Simulation summary

| crystal | symmetry | system | functional | remark | surface energy per unit area [J m-2] |
|---|---|---|---|---|---|
| TaNiCu | P-6m2 | (11-20) surface, 4.1 Å film | WC | doubtful: it includes the strain energy of another functional's geometry | 2.7 |
| SrAg3Ga | I4mm | (100) surface, 4.7 Å film | optB88-vdW | doubtful: it includes the strain energy of another functional's geometry | 0.8 |
| hexagonal V4AuCuC2 | P-6m2, No. 187 | (11-20) facet, 4.3 Å film | DFT (r2SCAN) | - | 2.5 |
| tetragonal Ti2MoSb | P4/mmm, No. 123 | (110) facet, 7.2 Å film | DFT (r2SCAN) | - | 1.4 |
| MgSc4PtCu2 | R-3m | (10-10) surface, 5.4 Å film | DFT (r2SCAN) | - | 1.4 |
| rhombohedral Pd2NiAu | R-3m, No. 166 | (10-10) facet, 6.4 Å film | HISS | doubtful: it includes the strain energy of another functional's geometry | 1.5 |
| TaPt2Ni | Pmmn | (100) surface, 8.8 Å film | PET-OMat-S (machine-learned potential) | - | 2.0 |
| tetragonal CsLiMgS2 | I-4m2, No. 119 | (100) facet, 6.2 Å film | SCAN+rVV10 | doubtful: it includes the strain energy of another functional's geometry | 0.8 |
| tetragonal HfCu4Zn4 | I4/mmm, No. 139 | (100) facet, 4.2 Å film | PET-OMat-S (machine-learned potential) | - | 1.3 |
| NiSi2 | Fm-3m | (311) surface, 19.5 Å film | DFT-PBEsol | - | 1.5 |
| TiNbC | R3m | (11-20) surface, 4.6 Å film | hybrid DFT (HSE06) | doubtful: it includes the strain energy of another functional's geometry | 3.1 |
| tetragonal Y2Pd2Au | P4/mbm, No. 127 | (100) facet, 3.7 Å film | rMS-RPBEl | doubtful: it includes the strain energy of another functional's geometry | 1.3 |